Calculated properties

| Formula | Case | Functional | Remark | ⁶⁷Zn quadrupolar coupling constant C_Q [MHz] | Quadrupole asymmetry parameter η |
|---|---|---|---|---|---|
| amorphous InGaZnO4 | Zn atom (with a share of the trapped electrons; neighbours O at 2.02, 2.05, 2.11 and 2.43 Å; nearest metal In at 2.69 Å; 2.67 Å from the defect) at interstitial H (charge -1; as a hydroxyl; nearest metals Ga at 2.3 Å, Ga at 2.4 Å, Ga at 2.7 Å, Zn at 2.7 Å and Zn at 2.7 Å) | r²SCAN | such values missed their lab check; a learned potential made the glass; the structure isn't a minimum in HSE06; it may ionize in a larger cell; metals trap two of the electrons, and in HSE06 such forms are almost never as stable as charge +1; includes a lasting rearrangement of the glass | 19.2 | 0.50 |